Within DFT-r2SCAN, hexagonal BaCd(CO3)F2 (P6_3/m) is found to have a cell volume per atom of 13.4 Å³/atom.
Within r²SCAN+U, orthorhombic AgFeOF2 (Pmma) is found to have a crystal density of 6.00 g cm⁻³ and an E_compound − E_competing phases of 52 meV/atom.